First-principles data

rhombohedral K$_4$BePAs (space group No. 160) / LDA (remark: doubtful) / direction-averaged hole mass m$_h$ (harmonic mean): 2.504 m₀
InAs, (110) film, about 13 Å thick, with P for the outermost As / PBE / IP: 4.97 eV
CrSi2-type tantalum digermanide, (0001) slab, 9.0 Å film / rev-vdW-DF2 (remark: doubtful: it includes the strain energy of another functional's geometry) / γ$_{surf}$: 1.99 J/m²
pyrargyrite Ag3SbS3 (space group R3c), Pb substituting for Sb, 1 in 4 / PBE+D3 / computed largest eigenvalue gap in the neighborhood of the Fermi level: 0.421 eV / computed energy separation between the highest filled and lowest empty states: 0.000 eV [experimental value: undoped Ag3SbS3 (pyrargyrite, R3c): optical gap = 1.93 eV (single crystal, 300 K, synthetic crystal, absorption edge)]
MgSb2 (space group P21/m), (010) surface, 6.0 Å film / optB88-vdW / vacuum work function: 4.00 eV
lead monoselenide (PbSe), 2D form / LDA / CBM depth below vacuum: 3.65 eV
WMoSe4 (space group P-6m2), neutral Se vacancy (next to 3 Mo), 24-atom cell, from the pure elements / PBE (remark: doubtful: it includes the strain energy of another functional's geometry) / formation energy: 2.55 eV
trigonal Pt$_2$NiCuAl$_5$ (space group No. 156) / PBE / near-Fermi-level density of states (DOS, window half-width ≈ 0.2 eV): 0.500 states/eV per atom
rhombohedral Ta$_2$NbN$_3$ (space group No. 155), Hf$_{\mathrm{Ta}}$, 1 in 8 / r2SCAN / unit-cell parameter a: 5.114 Å / lattice constant c: 8.649 Å / average bond length at the dopant site (6 nearest neighbors): 2.260 Å / change in cell volume per atom: 0.753 %
SrAl2Si2 (space group P-3m1), Cd substituting for Al, 1 in 12 / LDA / near-Fermi-level density of states (DOS, window half-width ≈ 0.4 eV): 0.187 states/eV per atom
tetragonal SrAgNiAs$_2$ (space group No. 119), (100) slab, 4.3 Å film / PBE / computed band gap: 0.00 eV
tetragonal GeSi$_5$ (space group No. 119) / RPBE / computed minimum vertical band gap: 0.676 eV
trigonal HfOTe (space group No. 156) / r2SCAN / unit-cell parameter a: 3.562 Å / lattice constant c: 5.637 Å
orthorhombic cobalt monophosphide, (001) slab, 13.7 Å film / PBE (remark: doubtful: it includes the strain energy of another functional's geometry) / γ$_{surf}$: 1.72 J/m²
SnGeH, 2D form / r2SCAN+rVV10 / IP: 4.86 eV
Sc$_2$VN$_3$, (10$\bar{1}$0)-oriented slab, about 8 Å thick ({211} on the underlying cubic axes), with Lu for the outermost Sc / rev-vdW-DF2 / near-Fermi-level density of states (DOS, window half-width ≈ 0.2 eV): 0.401 states/eV per atom / degree of spin polarisation around E$_F$: 36.05 % / largest local magnetic moment (spin contribution): 0.264 Bohr magnetons
orthorhombic NbWS$_4$ (space group No. 59) / PBE (remark: doubtful) / near-Fermi-level density of states (DOS, window half-width ≈ 0.4 eV): 0.425 states/eV per atom
trigonal WMoN$_2$ (space group No. 156), (11$\bar{2}$0) slab, 8.7 Å film / PBEsol / mean nearest-neighbour (NN) spacing: 1.979 Å / film thickness measured between the outermost atomic centers: 7.585 Å / minimum nearest-neighbour distance: 1.921 Å
monoclinic Si$_5$GeN$_8$ (space group No. 6), neutral Va$_{\mathrm{N}}$ (site 8 of 8), 28-atom cell, from the pure elements / PBE (remark: doubtful: it includes the strain energy of another functional's geometry) / formation energy: 5.40 eV
monoclinic SnGeSb$_4$Te$_8$ (space group No. 12), 2D form, 2 layers / LDA / CBM depth below vacuum: 4.50 eV
BaTlSiH (space group P3m1), (11-20) surface, 9.0 Å film / LDA (remark: doubtful: it includes the strain energy of another functional's geometry) / γ$_{surf}$: 0.81 J/m²
FeSi, (001) film, about 9 Å thick, with Pd for the outermost Fe / revPBE (remark: doubtful) / IP: 4.38 eV
t-hafnium dioxide, (100) slab, 5.4 Å film / AM05 / IP: 4.45 eV
monoclinic Pt$_2$GeSi (space group No. 14), (001) slab, 3.7 Å film / PBEsol / mean nearest-neighbour (NN) spacing: 2.445 Å / film thickness measured between the outermost atomic centers: 2.984 Å / minimum nearest-neighbour distance: 2.413 Å